First-principles data

Q: What does r2SCAN+rVV10 give for the band of the O-H stretch of hydrogen-bonded OH bonded to Si (one mode per cell) at the reacting site after the step Hf-O-H* + Ti(OMe)4 → Hf-O-Ti(OMe)3* + MeOH (earlier: HfCl4 binds at O-H and loses Cl as HCl, then H2O replaces the grafted group's Cl with OH, releasing HCl (three times)) on α-cristobalite SiO$_2$(101) surface with 4.9 single silanol groups per nm² (1.6 nm² cell) (remark: the product may have lower forms)?
A: The mean internuclear distance r of the bonds taking part in the stretch is 0.996 angstrom, the Cartesian IFC between the bonded atoms in the bond direction is 34.3 eV/Å² and the H···O H-bond distance is 1.64 angstrom.